According to DFT (r2SCAN), Ca2Rh5AlSi2 (calcium rhodium aluminum silicide) (#127) has a volume-normalised absorption cross-section of a small spherical particle in water over 400–700 nm of 20 μm²/μm³ and a volume-normalised absorption cross-section of a small spherical particle in water over 700–1350 nm of 6.1 μm²/μm³.

At the DFT (r2SCAN) level, intermetallic MgAg6Ga4 (#187) shows a volume-normalised absorption cross-section of a small spherical particle in water over 400–700 nm of 15 μm²/μm³ and a volume-normalised absorption cross-section of a small spherical particle in water over 700–1350 nm of 2.7 μm²/μm³.

According to DFT (r2SCAN), TbNi2Si2 (terbium nickel silicide) (#139) has a volume-normalised absorption cross-section of a small spherical particle in water over 400–700 nm of 22 μm²/μm³ and a volume-normalised absorption cross-section of a small spherical particle in water over 700–1350 nm of 7.3 μm²/μm³.

At the r²SCAN+rVV10 level, Pt3Y8Te4S (#166) shows a volume-normalised absorption cross-section of a small spherical particle in water over 400–700 nm of 10 μm²/μm³ and a volume-normalised absorption cross-section of a small spherical particle in water over 700–1350 nm of 15 μm²/μm³.

According to DFT (r2SCAN), NbSnSb (niobium tin antimonide) (#70) has a volume-normalised absorption cross-section of a small spherical particle in water over 400–700 nm of 8.4 μm²/μm³ and a volume-normalised absorption cross-section of a small spherical particle in water over 700–1350 nm of 3.3 μm²/μm³.

At the DFT (r2SCAN) level, intermetallic NiRhSn (#129) shows a volume-normalised absorption cross-section of a small spherical particle in water over 400–700 nm of 18 μm²/μm³ and a volume-normalised absorption cross-section of a small spherical particle in water over 700–1350 nm of 6.1 μm²/μm³.

At the r²SCAN+rVV10 level, CaLa2N (calcium lanthanum nitride) (#166) shows a volume-normalised absorption cross-section of a small spherical particle in water over 400–700 nm of 36 μm²/μm³ and a volume-normalised absorption cross-section of a small spherical particle in water over 700–1350 nm of 8.4 μm²/μm³.

According to DFT (r2SCAN), Hf6Rh7Ga16 (Fm-3m) has a volume-normalised absorption cross-section of a small spherical particle in water over 400–700 nm of 13 μm²/μm³ and a volume-normalised absorption cross-section of a small spherical particle in water over 700–1350 nm of 6.1 μm²/μm³.

At the DFT (r2SCAN) level, ZrTiSnC (zirconium titanium tin carbide) (#186) shows a volume-normalised absorption cross-section of a small spherical particle in water over 400–700 nm of 13 μm²/μm³ and a volume-normalised absorption cross-section of a small spherical particle in water over 700–1350 nm of 6.7 μm²/μm³.

At the DFT (r2SCAN) level, Sc4Ga2S (scandium gallium sulfide) (#12) shows a volume-normalised absorption cross-section of a small spherical particle in water over 400–700 nm of 21 μm²/μm³ and a volume-normalised absorption cross-section of a small spherical particle in water over 700–1350 nm of 6.9 μm²/μm³.

At the DFT (r2SCAN) level, Al2Ti5C2N (#166) shows a volume-normalised absorption cross-section of a small spherical particle in water over 400–700 nm of 13 μm²/μm³ and a volume-normalised absorption cross-section of a small spherical particle in water over 700–1350 nm of 5.5 μm²/μm³.

According to DFT (r2SCAN), La7Co2Ag2 (Imm2) has a volume-normalised absorption cross-section of a small spherical particle in water over 400–700 nm of 18 μm²/μm³ and a volume-normalised absorption cross-section of a small spherical particle in water over 700–1350 nm of 4.5 μm²/μm³.

At the DFT (r2SCAN) level, Hf3Zr (Imm2) shows a volume-normalised absorption cross-section of a small spherical particle in water over 400–700 nm of 11 μm²/μm³ and a volume-normalised absorption cross-section of a small spherical particle in water over 700–1350 nm of 4.3 μm²/μm³.

At the DFT (r2SCAN) level, CrRu2Ir (P4/mmm) shows a volume-normalised absorption cross-section of a small spherical particle in water over 400–700 nm of 7.5 μm²/μm³ and a volume-normalised absorption cross-section of a small spherical particle in water over 700–1350 nm of 2.8 μm²/μm³.

At the DFT (r2SCAN) level, intermetallic Pt3Cu (#166) shows a volume-normalised absorption cross-section of a small spherical particle in water over 400–700 nm of 14 μm²/μm³ and a volume-normalised absorption cross-section of a small spherical particle in water over 700–1350 nm of 2.5 μm²/μm³.

According to DFT (r2SCAN), Fe3Co (Imma) has a volume-normalised absorption cross-section of a small spherical particle in water over 400–700 nm of 14 μm²/μm³ and a volume-normalised absorption cross-section of a small spherical particle in water over 700–1350 nm of 5.7 μm²/μm³.